{"compound": "the gas-phase ion-pair formation e⁻ + NbH3 → NbH2⁺ (rearranged) + H⁻ + e⁻", "method": "r2SCAN-D4//ωB97X-D3(BJ)", "remark": "not checked against measurements; a structure keeps a stray imaginary mode", "thermochemical threshold energy at 0 K [eV]": 9.17}